SrAs (space group Immm) by WC → calculated band gap E_g 0.00 eV
BeNaAs (space group P4/nmm) by HLE17 → calculated band gap E_g 2.14 eV
ordered Cs₀.₅K₀.₅NaTe (space group P4mm) by r²SCAN0 → calculated band gap E_g 3.64 eV
ZrSr₆O₈ (space group Fm-3m) by HSE06 → calculated band gap E_g 5.30 eV
Mo₂WSTe₄Se (space group Cm) by DD-r²SCANH → calculated band gap E_g 1.30 eV
Sc2AlN3 (space group C2/m), +0.75% shear strain between [010] and [100] by DD-r²SCANH → calculated band gap E_g 1.52 eV
ordered ZnS₀.₂₅Se₀.₇₅ (space group Pmmm) by SCAN+rVV10 → calculated band gap E_g 0.00 eV
copper zinc silicon sulfide (Cu₂ZnSiS₄) (space group Pc), -0.75% isotropic strain within the (001) plane by HSE06 → calculated band gap E_g 3.12 eV [expt.: unstrained Cu2ZnSiS4 (orthorhombic, wurtzite-derived, Pmn21): band gap 3.04 eV]